[r²SCAN (relaxing)] a Σ9(114) grain boundary in W with B in hole 1, in a 2-fold cell: E_seg per defect = -4.11 eV, GB energy = 1.11 J/m², excess volume ΔV/A = 0.412 Å
[r²SCAN (unrelaxed)] boron impurity occupying silicon site 1 in plane 3, surrounded by 4 Si, at an amorphous Ti0.50Si0.50 contact on silicon (sample 27): E_seg relative to the bulk = -0.726 eV, change in n-type Schottky barrier height = 0.365 eV